According to r2SCAN, Cm$_4$VO$_4$Se$_4$ (C2/m) has a total magnetization of 0.00 μB per formula unit.

According to r2SCAN, RaZnH4 (Pnma) has an energy spacing of the two uppermost valence bands of 0.00 eV.

At the r2SCAN+rVV10 level, RbCuSe$_4$ (P2$_1$2$_1$2$_1$) shows a minimum Se–Se interatomic distance of 2.37 Å, a closest Cu–Se contact distance of 2.38 Å and a closest Rb–Se contact distance of 3.43 Å.

At the r2SCAN+rVV10 shifted to the HSE06 gap level, C8H12Cl3N5Os (C2/c) shows a n (λ = 589 nm, E at 34° to c) of 1.86, a refractive index at 589 nm for light polarized along b of 1.88 and a refractive index at 589 nm for light polarized at 28° to a of 1.90.